Simulation summary

PBEsol ΔSCF on r2SCAN geometries run on monoclinic ZrO2 (P21/c), C on O's site next to C on O's site, charge -2, on the O site with 4 Zr at 2.15 to 2.27 Å and the O site with 3 Zr at 2.05 to 2.16 Å, atom: C with 1 C at 1.52 Å and 4 Zr at 2.14 to 2.73 Å, part of the defect (remark: such values missed their lab check; less sure, as charge may have moved towards the hole) finished: core-level C 1s binding-energy shift (relative to interstitial C at charge +4) = -9.68 eV
RPBE ΔSCF on r2SCAN+rVV10 geometries run on Mo(110), with half a layer of O in threefold hollows (2×1), C atom (in C6H6Mo; bonded to H, 2 C and Mo; one of 6 alike) of reacted Mo(C6H6)2 (split into C6H6Mo (on Mo and O) and C6H6 (with no bond to the surface)), coverage 0.89 per nm² (remark: not checked against measurements; other products may be lower) finished: core-level C 1s binding-energy shift (relative to C bonded to H, 2 C and Mo in gaseous Mo(C6H6)2, after adding the adsorbate-free surface's work function) = -0.36 eV
r2SCAN ΔSCF on r2SCAN+rVV10 geometries run on bare, unpassivated (110) RuAl, C atom (bonded to 3 H and Ga, and to Ru of the surface; one of 2 alike) of intact adsorbed GaMe3, areal coverage of 1.00 per square nanometer (remark: not checked against measurements; at best metastable, as a reacted form is lower) finished: core-level C 1s binding-energy shift (relative to C bonded to 3 H and Ga in gaseous GaMe3, after adding the adsorbate-free surface's work function) = -1.52 eV, initial-state part of the C 1s shift (relative to C bonded to 3 H and Ga in gaseous GaMe3, after adding the adsorbate-free surface's work function) = 1.14 eV, final-state (screening) part of the C 1s shift (relative to C bonded to 3 H and Ga in gaseous GaMe3, after adding the adsorbate-free surface's work function) = -2.66 eV
PBEsol ΔSCF on r2SCAN+rVV10 geometries run on pristine Cu(111), C atom (bonded to H, 2 C and Ru; one of 4 alike) of intact adsorbed tricarbonyl(1,3-cyclohexadiene)ruthenium, areal coverage of 1.14 per square nanometer (remark: not checked against measurements; at best metastable, as a reacted form is lower; a charge-transfer final state, so the main line may lie higher) finished: core-level C 1s binding-energy shift (relative to C bonded to H, 2 C and Ru in gaseous Ru(chd)(CO)3, 1.43, 1.51 and 2.22 Å from its heavy neighbours, after adding the adsorbate-free surface's work function) = -0.53 eV